First-principles data

Compound & Space group & Case & Method & Remark & Result \\
\hline
Ir single atom + V_Te(top) + V_Te(bottom), same column, in free-standing 1H-MoTe₂ monolayer & - & - & rev-vdW-DF2 on r²SCAN+rVV10 geometries & not checked against measurements; leaving the opening costs more & barrier to pass through the sheet from where it lands 0.18 eV \\
gas-phase dissociative electron attachment e⁻ + NbEtCl4 → NbCl4 + C2H5⁻ & - & - & r²SCAN-D4//ωB97X-D3(BJ) & not checked against measurements & thermochemical threshold energy at 0 K 1.95 eV \\
zincblende silicon carbide & - & Fe substitutional on C, charge state 0, off-center Fe resembling a vacancy-interstitial pair, defect density 1e20 cm⁻³, RTA at 300 K & HSE06 (partly with r²SCAN force constants) + T-matrix and Boltzmann transport & the same calculation in r2SCAN missed its lab check; may not be converged in the phonon mesh; from a small supercell, whose images affect the defect strongly & phonon frequency (below which 50% of the heat is carried) 1.9 THz; phonon mean free path (below which 50% of the heat is carried) 3200 nm \\
single Si vacancy in the near-interface region of Si₄O₅N₂ on (001)-oriented Si & - & 1.8 Å into the Si from interface 2, at a site bonded to 4 Si & hybrid DFT (HSE06) & one site in one model & net spin moment (charge state -2) 0.00 μB; shortest distance across the vacancy, Si-Si (charge state -2) 3.33 Å \\
O at the (11-21)[1-100] symmetric tilt grain boundary in hcp Ru & - & interstitial, 1.19 solute atoms per nm² & LAK + Landauer transport & the same calculation in r2SCAN missed its lab check on pure metals' clean boundaries; may not be converged & specific resistance added to the clean boundary's 0.111 fΩ m²; specific resistance 0.510 fΩ m²; mean electron reflection probability 44.4 %; Landauer conductance per area 0.8714 ×10¹⁵ S/m² \\
Cu2O & Pn-3m & interstitial H next to interstitial H, charge 0, C1 symmetry, local vibrational mode: the highest of 6 found about its light atoms, mainly a stretch of O-H & DFT (r2SCAN) & the structure may be metastable in r2SCAN; the defect has a further local mode, which wasn't calculated & share of the mode's kinetic energy (on the defect's H nearest to O) 0.94; share of the mode's kinetic energy (on an O 0.98 Å from the defect's H) 0.06; angle of the motion from a ⟨111⟩ direction (for the defect's H nearest to O) 9 degrees \\
dissociative electron ionisation of an isolated AsH(NH₂) molecule giving neutral As(NH₂), H⁺ and 2 outgoing electrons & - & - & CCSD(T)//ωB97X-D3(BJ) & not checked against measurements; a ground state's spin is unsure & thermochemical threshold energy at 0 K 16.48 eV \\
low-density amorphous InGaZnO₄ (4.75 g/cm³) & - & Zn atom (bonded to 3 O at 1.81 to 2.01 Å), quenched, defect-free, sample ID 8 & HSE06 on r²SCAN geometries & such values missed their lab check; a learned potential made the glass; the sign means little, as η is near 1 & quadrupole coupling C_Q of ⁶⁷Zn -50.3 MHz \\
clean Cu(111) & - & reaction RuO4 → RuO3* + O* at a full inhibitor layer of butylphosphonic acid (bound by BuPO3H2 → PC4H10O3* + ½ H2; 5.4 per nm²), less one molecule per cell,, in-plane cell area 1.48 nm² & r²SCAN+rVV10 & not checked against measurements; the inhibitors move aside, over an unknown barrier; the reference layer relaxed to a lower form & reaction energy (from the separated reactants to the adsorbed products) -1.80 eV \\
ring-C5 adsorbed on Rh(111) & - & ring-C5: a ring of bare carbon atoms & optB88-vdW//rev-vdW-DF2 & the same calculation in rev-vdW-DF2 missed its lab check & formation energy (against CH4(g) and H2(g)) 10.38 eV \\
amorphous phase of In-Ga-Zn-O with 1:3:2 cation stoichiometry & - & O atom (bonded to 1 In and 2 Ga at 1.86 to 2.22 Å), quenched, defect-free, sample ID 4 & DFT (r2SCAN) & such values missed their lab check; a learned potential made the glass & quadrupole coupling C_Q of ¹⁷O 5.68 MHz; field-gradient asymmetry η 0.66 \\
I* on Al-terminated RuAl(100) (* = surface-bound atom) & - & - & detailed balance with unit sticking on RPBE//rev-vdW-DF2 & the same calculation in rev-vdW-DF2 missed its lab check on binding energies & log10 of the desorption rate constant in s⁻¹ (200 °C) -15.1; log10 of the desorption rate constant in s⁻¹ (300 °C) -10.0; log10 of the desorption rate constant in s⁻¹ (400 °C) -6.5 \\
TaN & P-62m & O migration by the interstitial mechanism, on the way O takes a site of N and pushes that atom out, at the highest saddle for diffusion in three dimensions, O next to 4 Ta and 2 N, host N displaced off the lattice sites & DFT (r2SCAN) & rough, from a coarse k-mesh & relaxation volume 10.4 Å³ \\
alpha-quartz SiO2 & P3221 & Mg on Si's site next to a vacancy of O, charge -1, spin 1/2, about C1 symmetry, nucleus: O with 1 Si at 1.56 Å and 1 Mg at 1.85 Å, 3.99 Å from the atom with the most spin & hybrid DFT (HSE06) & - & isotropic ¹⁷O hyperfine coupling a -7.11 MHz; axial ¹⁷O hyperfine coupling b (A∥ = a + 2b) -1.38 MHz; quadrupole coupling eQVzz/h of ¹⁷O -2.80 MHz; field-gradient asymmetry η 0.05; net spin on the atom (in its Voronoi cell) 0.011 electrons; net s spin on the atom (in its PAW sphere) 0.001 electrons \\
h-boron nitride & P6₃/mmc, No. 194 & Sc substitutional on B & DD-RSH-CAM & less sure for a partly filled d or f shell & transition level above valence band (+1/0) 1.03 eV; transition level below conduction band (+1/0) 5.70 eV; transition level above valence band (0/-1) 5.76 eV; transition level below conduction band (0/-1) 0.97 eV \\
anatase TiO₂(001) with 4.7 terminal OH nm⁻², after F substitution of 3.1 OH nm⁻² & - & removal of one surface atom as TiF4(g), 1.28 nm² slab cell & HSE06//r²SCAN+rVV10 & not checked against measurements; a rebuilt layer, which a real surface needn't reach; an upper bound & removal energy (at the easiest site found, with any ligands taken from the surface) 5.80 eV \\
(011̄2) InF₃ surface & - & reaction In* + 3 F* + 2 H2(g) → In vacancy + InH2F(g) + 2 HF(g) at a top In atom (originally bonded to 6 F), 1.17 nm² slab cell & r²SCAN+rVV10 & this method missed its lab check on which materials etch & overall reaction energy per atom removed 5.66 eV \\
ordered Hf₀.₅Zr₀.₅O₂ & Pc, No. 7 & Ga substitutional on Hf, polar orthorhombic phase, Hf and Zr in alternate (001) planes, charge -2, spin 1/2, about C1 symmetry, nucleus: Ga with 3 O at 1.96 to 2.12 Å, part of the defect and with the most spin & PBEsol on HSE06 geometries & this charge is never the stable one; the isotropic part lacks core polarization & isotropic ⁶⁹Ga hyperfine coupling a 6642 MHz; axial ⁶⁹Ga hyperfine coupling b (A∥ = a + 2b) 31.2 MHz \\
inward migration of N at the ZrSi₂(021) surface with Si termination & - & axes c < a < b, 1.6 N atoms/nm², from its most stable site on the surface to that up to 2.58 Å deep & rev-vdW-DF2 & not checked against measurements & overall barrier (without zero-point energy) 1.46 eV; zero-point correction to the barrier -0.03 eV; rate prefactor (300 °C) 7e+12 s⁻¹ \\
dissociative electron attachment to gas-phase WOF₄ yielding WF₄⁻ + O & - & - & PBE0-D3(BJ)//ωB97X-D3(BJ) & not checked against measurements & thermochemical threshold energy at 0 K 5.12 eV \\
anion dissociation (GeHBr₃⁻ → GeBr₃ + H⁻, gas phase) & - & - & ωB97M-V//ωB97X-D3(BJ) & not checked against measurements & dissociation energy at 0 K 4.10 eV \\
the reaction BHCl* → BCl* + H* on Mo(321) & - & - & r²SCAN+rVV10//rev-vdW-DF2 & the same calculation in rev-vdW-DF2 missed its lab check & activation barrier from the adsorbed reactant 0.29 eV \\
Si & Fd-3m & ordered alloy with B on 1 of 8 Si sites, neutral Si7B cell of symmetry P-43m, in shear on (111) along [11-2], other stresses relaxed & DFT-PBEsol & - & true shear stress (at 35% shear strain) 6.77 GPa \\
amorphous phase of In-Ga-Zn-O with 1:1:4 cation stoichiometry & - & O atom (bonded to 1 In, 1 Ga and 2 Zn; 3.19 Å from the defect) at an O vacancy (charge 0; the missing O was bonded to 1 In and 3 Zn; nearest metals Zn at 1.5 Å, Zn at 1.7 Å, Zn at 1.8 Å, In at 2.3 Å and Zn at 3.3 Å) & HSE06 on r²SCAN geometries & such values missed their lab check; a learned potential made the glass & quadrupole coupling C_Q of ¹⁷O 4.42 MHz \\
low-density a-SiO₂ with one extra Al atom & - & defect charge 0, ensemble average over cells & DFT (r2SCAN) & the glass is a bond-switching model & Bader charge of Al (at the transition state of migration) 0.83 e; net spin moment (at the transition state of migration) 1 μB; distance from Al to its nearest atom (at the transition state of migration) 1.90 Å; strain energy of the glass (at the transition state of migration) 3.42 eV \\
orthorhombic germanium selenide & - & O substitutional on Se & hybrid DFT (HSE06) & - & distance from the O atom to its nearest neighbour, Ge (charge 0) 1.96 Å; displacement of the O atom from the lattice site (charge 0) 0.63 Å; distance from the O atom to its nearest neighbour, Ge (charge -2) 1.81 Å; displacement of the O atom from the lattice site (charge -2) 0.89 Å \\
fourth transition state in the aqueous cleavage of the Si-N bond of Si(NH2)3-NHSi(OH)3 (a cluster model of silicon nitride) by OH⁻ & - & 3 further explicit waters, etchant at 1 mol/L, associative path; at this point: H transfer & B3LYP-D4/C-PCM & - & Si-N distance (bond to the leaving group) 1.990 Å; magnitude of the imaginary frequency 787 cm-1 \\
one Ag atom on unsupported monolayer h-BN with a hole formed by removing one N and its three neighbours, its 6 rim atoms replaced with O & - & - & r²SCAN+rVV10 & not checked against measurements & barrier to pass through the sheet from where it lands 0.81 eV \\
gas-phase reaction MoOCl4 + H2 → Mo(O)HCl3 + HCl & - & - & transition-state theory on r²SCAN-D4//PBE0-D3(BJ) & not checked against measurements & log10 of the rate per molecule in s⁻¹ under 100 Pa of the co-reactant (200 °C) -10.0; log10 of the rate per molecule in s⁻¹ under 100 Pa of the co-reactant (300 °C) -7.6; log10 of the rate per molecule in s⁻¹ under 100 Pa of the co-reactant (400 °C) -5.8 \\
interstitial hydrogen in amorphous gallium zinc oxide (Ga:Zn = 1:1) & - & structure 3, 162 atoms per cell & HISS & a learned potential made the glass; the activation energy is too high, to judge by measurements & long-range migration barrier from the deepest site (charge +1) 1.51 eV \\
CaSi (calcium monosilicide) & Cmcm, No. 63 & off-stoichiometric, +0.2 at.% Si & r²SCAN + dilute-defect thermodynamics & this method missed its lab check on diffusion in compounds; a lower path may exist; uses lower magnetic states in which it wasn't relaxed & effective activation energy at 300 °C of diffusion by the Si vacancy, formation plus migration (along a) 6.13 eV; effective activation energy at 300 °C of diffusion by the Ca antisite-vacancy pair, formation plus migration (along a) 9.96 eV; effective activation energy at 300 °C of diffusion by the Si antisite-vacancy pair, formation plus migration (along a) 0.99 eV; effective activation energy at 300 °C of diffusion by the divacancy, formation plus migration (along a) 4.68 eV; effective activation energy at 300 °C of diffusion by the Si interstitial, formation plus migration (along a) 2.01 eV \\
As substituting for Si at the coincidence interface of B20 CoSi(001) with Ta-terminated WC-type TaN(0001) & - & one solute atom per 1.54 nm², matched at 8:21 surface cells, rotated by 0°, TaN strained by -0.5% and -1.5% & DFT (r2SCAN) & not checked against measurements; an idealized interface, with no sites tried inside the TaN; the host has moments that may be an artifact; the interface was relaxed in a higher electronic state & segregation energy from a substitutional site in bulk CoSi (negative if bound) (most stable site) -0.63 eV \\